compound; space group; case; experiment; method; remark; result
Os2B3(10-10); P6_3/mmc; d_slab = 10.1 Å; -; r2SCAN+SOC; doubtful: it includes the strain energy of another functional's geometry; specific surface energy 2.64 J/m2
CaYRh4Ge4; P4/mmm; Sc_Y center, 1 in every 4 substituted; -; HSE; -; energy of substitution 0.78 eV
1T-TiS2; -; Li_Ti center, 1 in every 9 substituted; undoped TiS2 (C6 (CdI2 type), P-3m1): optical gap = 0.7 eV (298 K, near-stoichiometric, slightly Ti-rich); r²SCAN; -; "calculated largest energy gap near the Fermi level 0.279 eV; calculated E_gap (HOMO-LUMO) 0.000 eV"
Ni5Al3; Cmmm; Pd_Ni center (next to 6 Al and 6 Ni), 1 in every 20 substituted; -; PET-OMat-S (machine-learned potential); -; energy of substitution -0.22 eV